r2SCAN meta-GGA gives Ru2Al3 (I4/mmm) (remark: not checked against measurements) a bulk ballistic conductance per unit area along [100] at 300 K of 0.488 ×10¹⁵ S/m².
r2SCAN meta-GGA predicts that tantalum mononitride (Fm-3m, No. 225) (remark: not checked against measurements) has a bulk ballistic conductance per unit area along [001] at 300 K of 1.49 ×10¹⁵ S/m².
r2SCAN meta-GGA predicts that OsAl (Pm-3m) (remark: not checked against measurements) has a bulk ballistic conductance per unit area along [1-21] at 300 K of 1.36 ×10¹⁵ S/m².
DFT (PBEsol) predicts that Ni (Fm-3m) (remark: not checked against measurements) has a bulk ballistic conductance per unit area along [110] at 300 K of 1.90 ×10¹⁵ S/m².
PBEsol on rescaled r²SCAN geometries gives rhenium (P6_3/mmc, No. 194) (remark: not checked against measurements) a bulk ballistic conductance per unit area along [11-2-3] at 300 K of 1.43 ×10¹⁵ S/m².
RPBE on rescaled r²SCAN geometries gives Al2Sc (Fd-3m, No. 227) (remark: not checked against measurements) a bulk ballistic conductance per unit area along [01-1] at 300 K of 0.533 ×10¹⁵ S/m².
PBEsol + non-self-consistent spin-orbit coupling on rescaled r²SCAN geometries gives OsSi (Pm-3m) (remark: not checked against measurements) a bulk ballistic conductance per unit area along [010] at 300 K of 0.355 ×10¹⁵ S/m².
r2SCAN meta-GGA gives ScAl (Pm-3m, No. 221) (remark: not checked against measurements) a bulk ballistic conductance per unit area along [1-21] at 300 K of 0.382 ×10¹⁵ S/m².